{"formula": "MgNi3B2", "sg": "P6222", "xc": "r²SCAN", "formation energy per atom [eV atom⁻¹]": -0.39}
{"formula": "tetragonal RbPb26Se26F", "sg": "I4mm, #107", "xc": "HSEsol", "formation energy per atom [eV atom⁻¹]": -0.66}
{"formula": "rhombohedral intermetallic Fe2Co7Al6", "sg": "R-3m, #166", "case": "H_i", "xc": "r²SCAN", "change in the cell's net magnetic moment due to a single hydrogen interstitial [Bohr magnetons]": -0.06, "loss of net moment upon insertion of a single hydrogen atom [Bohr magnetons]": 0.06}
{"formula": "rhombohedral manganese iron gold nitride Mn2Fe5AuN7(0001)", "sg": "R3m, #160", "case": "slab: large", "xc": "r²SCAN", "DFT-r2SCAN COOH adsorption energy [eV]": -0.16, "DFT-r2SCAN HCOO adsorption energy [eV]": -0.69, "E_ads(COOH) − E_ads(HCOO) (r2SCAN) [eV]": 0.54}
{"formula": "monoclinic intermetallic CaLaCu4(100)", "sg": "C2/m, #12", "xc": "r²SCAN", "vacuum work function [eV]": 2.59}
{"formula": "triclinic GdBi11O12(CO3)(SO3)5", "sg": "P1, #1", "xc": "r²SCAN", "formation energy per atom [eV atom⁻¹]": -1.49}
{"formula": "tetragonal barium mercury oxide Ba5Hg3O(001)", "sg": "P4/mmm, #123", "xc": "r²SCAN", "remark": "on the second side of (001), next to Ba", "energy barrier for NH3 dissociation from the molecularly adsorbed state (r²SCAN) [eV]": 1.01, "energy barrier for dissociating gaseous NH3 on the surface (r²SCAN) [eV]": 0.49, "r2SCAN transition-state energy for NH3 dissociation [eV]": 0.49}
{"formula": "orthorhombic zinc beryllium selenide Zn2BeSe3", "sg": "Cmc21, #36", "xc": "HSE", "theoretical Eg^dir [eV]": 3.22, "theoretical band gap including spin-orbit coupling [eV]": 3.08}